Compound, Symmetry, System, Theory, Result
Zr3Nb2TaGe4, P2/m, -, LAK, theoretical band-gap energy 0.00 eV
MoN, P3m1, "Nb_Mo, 1 out of 18", HSE, density of states N(E) averaged over approximately E_F ± 0.4 eV 0.437 states/eV per atom
LiUO3, R3c, "(11-20) surface, 8.1 Å film", HSE, ionization potential 5.70 eV
Bi2Rh3S2, I2_13, -, optB86b-vdW, density of states N(E) averaged over approximately E_F ± 0.4 eV 0.505 states/eV per atom